Within r2SCAN+U, triclinic RaFe2(P2O7)2 [P-1, No. 2] is found to have a maximum spin moment within an atomic sphere of 4.06 Bohr magnetons.

Within DFT (r2SCAN), monoclinic CaMg3Ga [P21/m, No. 11] is found to have a C44 of 41.9 GPa, a C55 of 24.1 GPa, a C66 of 31.8 GPa, a C15 of 3.8 GPa, a C25 of -2.0 GPa and a C35 of -2.9 GPa.

Within r2SCAN+rVV10, monoclinic Na2Ag2HfTe4 [C2/m, No. 12] is found to have a Bader partial charge averaged over Na sites of 0.86 e, a Bader partial charge averaged over Ag sites of 0.05 e, a Bader partial charge averaged over Hf sites of 1.88 e and a Bader partial charge averaged over Te sites of -0.93 e.

monoclinic NaCSO3Cl3·H2O [P21/c, No. 14] was studied in r2SCAN+rVV10, where its Cl 3p PDOS per atom integrated over occupied states equals 5.0, its occupied Cl 3p band centre relative to the VBM equals -2.02 eV, its O 2p PDOS per atom integrated over occupied states equals 4.9 and its occupied O 2p band centre relative to the VBM equals -2.53 eV.

monoclinic AgGaCl5 [C2/c, No. 15] was studied in r2SCAN+rVV10, where its hole effective mass mh* at 3° from [001] equals 4.1 m0, its mh* along b equals 21 m0 and its m* of holes at 3° from the normal to (100) equals 31 m0.

TlCrO4 [Pnma] was studied in DFT (r2SCAN), where its Cr–O nearest-neighbor distance equals 1.58 Å and its Tl–O nearest-neighbor distance equals 2.22 Å.

hexagonal Ru3Rh3Pt [P63/m, No. 176] was studied in DFT (r2SCAN), where its volume-normalised absorption cross-section of a small spherical particle in water over 400–700 nm equals 6.3 μm²/μm³ and its volume-normalised absorption cross-section of a small spherical particle in water over 700–1350 nm equals 2.1 μm²/μm³.

tetragonal La2ScInO [P4/mmm, No. 123] was studied in DFT (r2SCAN), where its In 5s PDOS per atom integrated over occupied states equals 1.2, its indium 5s band centre (filled states only, Fermi level at zero) equals -5.36 eV, its In 5p PDOS per atom integrated over occupied states equals 2.2, its indium 5p band centre (filled states only, Fermi level at zero) equals -1.46 eV, its O 2p PDOS per atom integrated over occupied states equals 4.8 and its oxygen 2p band centre (filled states only, Fermi level at zero) equals -5.71 eV.